{"formula": "Al2SeS", "sg": "R3m", "case": "sheet, 1 layer", "xc": "MS2", "theoretical minimum direct energy gap [eV]": 3.070}
{"formula": "AlN4Sc3", "sg": "R-3m", "xc": "DFT-PBE", "theoretical minimum direct energy gap [eV]": 1.497}
{"formula": "B1 MgS(1 1 0)", "case": "7.3-Å-thick slab", "xc": "PBE+D3(BJ)", "theoretical minimum direct energy gap [eV]": 1.660}
{"formula": "KMo3Te3(0001)", "sg": "P63/m", "case": "9.1-Å-thick slab", "xc": "DFT-PBE", "theoretical minimum direct energy gap [eV]": 0.217}